1. bare NiSi(010), in the setting Pnma, whose b is the shortest axis, C atom (bonded to H and 2 C, and to Si of the surface; one of 3 alike) of intact adsorbed aniline, coverage 0.89 per nm²: PBEsol ΔSCF on r2SCAN+rVV10 geometries (remark: its lab check passed, but had no case like this; the thin slab distorts; the surface is metastable, as it has a lower form) core-level C 1s binding energy (from the Fermi level, calibrated to one measured line) 284.86 eV
2. copper (Fm3̄m, no. 225), Zn on Cu's site at the extrinsic stacking fault on (111): PBEsol on r2SCAN geometries (remark: not checked against measurements) segregation energy (on the site nearest the fault plane, negative if bound) -0.024 eV, segregation energy (on the lowest site near the fault, negative if bound) -0.027 eV
3. wurtzite GaN (P63mc), P on N's site next to interstitial H, charge 0, spin 1/2, about Cs symmetry, nucleus: Ga with 4 N at 1.91 to 1.96 Å, 4.21 Å from the atom with the most spin, mean of 2 alike: HSE06 (remark: this charge is never the stable one; the isotropic part lacks core polarization) isotropic ⁶⁹Ga hyperfine coupling a 34.3 MHz, axial ⁶⁹Ga hyperfine coupling b (A∥ = a + 2b) 2.29 MHz
4. amorphous InGaZnO4 of low density (5.53 g/cm³), H atom (neighbours Zn at 1.64 Å (which has 4 O), Ga at 1.96 Å (4 O); nearest O at 2.56 and 2.69 Å) at interstitial H (charge -1; as H on metal; nearest metals Zn at 1.6 Å, Ga at 2.0 Å, Zn at 3.0 Å, Zn at 3.1 Å and In at 3.2 Å): r2SCAN (remark: such values missed their lab check, which had only other elements; a learned potential made the glass; usually not the lowest form at this charge) quadrupole coupling C_Q of ²H 0.069 MHz, field-gradient asymmetry η 0.07
5. Ge(100)-(2×1), with one Cl on each dimer atom, etch step (*Ge)2(*GeCl)GeCl + H2O(g) → (*Ge)2GeCl(OH) + *GeHCl (H2O breaking the Ge-Ge dimer bond), 1.28 nm² cell: transition-state theory on HSE06-D3(BJ)//r2SCAN+rVV10 (remark: r2SCAN+rVV10 missed its lab check on barriers) log10 of the rate of crossing the barrier in s⁻¹ (from the gas at 1 Torr, per free site, 25 °C) -14.6, log10 of the rate of crossing the barrier in s⁻¹ (from the gas at 1 Torr, per free site, 250 °C) -7.6, log10 of the rate of crossing the barrier in s⁻¹ (from the gas at 1 Torr, per free site, 600 °C) -3.7, log10 of the rate constant of crossing the barrier in s⁻¹ (from the adsorbed state, 25 °C) -8.8, log10 of the rate constant of crossing the barrier in s⁻¹ (from the adsorbed state, 250 °C) 0.0, log10 of the rate constant of crossing the barrier in s⁻¹ (from the adsorbed state, 600 °C) 4.6
6. bare RuAl(110) surface, surface Al atom (bonded to 6 Ru and 2 Al, and to N and Ta of the adsorbate; 0.2 Å above the adsorbate-free surface's top heavy atom) beside reacted Ta(NMe2)5 (split into C8H24N4Ta (on Al and Ru), C2H5N (on Al and Ru) and H (on Ru)), coverage 1.00 per nm²: RPBE ΔSCF on r2SCAN+rVV10 geometries (remark: its lab check passed, but had no case like this; other products may be lower) core-level Al 2p3/2 binding-energy shift (relative to the substrate's own line) 0.90 eV
7. gaseous VCl4, name: vanadium tetrachloride: B2GP-PLYP-D3(BJ)//ωB97X-D3(BJ) (remark: not checked against measurements) vertical ionization energy 8.36 eV, adiabatic ionization energy 8.42 eV, vertical electron affinity 3.22 eV, adiabatic electron affinity 3.73 eV, anion vertical detachment energy 4.06 eV
8. elementary step CHCN* + * → CH* + CN* on Co(0001): harmonic transition-state theory on optB88-vdW//rev-vdW-DF2 (remark: the same calculation in rev-vdW-DF2 missed its lab check on barriers) log10 of the forward rate constant in s⁻¹ (200 °C) 6.4, log10 of the forward rate constant in s⁻¹ (300 °C) 7.5, log10 of the forward rate constant in s⁻¹ (400 °C) 8.2, log10 of the backward rate constant in s⁻¹ (300 °C, per site at unit coverages) 4.0
9. pristine W(110), reaction [C2H3O2]* + MoF6 → F* + [C2H3O2]MoF5* at a full inhibitor layer of acetic acid (bound by AcOH → C2H3O2* + ½ H2; 7.4 per nm²), less one molecule per cell,, 1.48 nm² cell, gas at 10 Pa: transition-state theory on r2SCAN+rVV10 (remark: not checked against measurements; each molecule is taken to wait as the bound ion; from a constrained structure, not a true saddle; its electronic state is in doubt; the adsorbed precursor is ionized, so this holds only at about one per cell; with estimated vibrations) log10 of the prefactor of the reaction from the adsorbed state in s⁻¹ (400 °C) 12.0, log10 of the rate constant of the reaction from the adsorbed state in s⁻¹ (400 °C) -8.3
10. H/Si(100)-(2×1) at 1 ML coverage (one H on each dimerized Si), band of the Si-H stretch of SiH bonded to three Si (3 modes per cell) at the reacting site before the step Si-H* + Hf(NEtMe)4 → Si-Hf(NEtMe)3* + HNEtMe, 1.2 nm² cell: PBEsol (remark: not checked against measurements) infrared intensity (per cell, field normal to the surface) 40 km/mol
11. La-doped wurtzite GaN with La on 25% of cation sites, stress-free, one quasi-random Ga36La12N48 cell: r2SCAN (remark: not checked against measurements) lattice constant a 3.385 Å, lattice constant c 5.424 Å
12. bare TiN(100) surface, ordered monolayer of the carboxylic acid C13H10O2 (R-COOH → RCOO* + ½ H2, R = biphenyl-4-yl), 4.48 molecules per nm², 2 per cell: rev-vdW-DF2 mean number of bonds to the surface 2 per molecule, mean bond length from the molecule's O to the surface's Ti 2.06 Å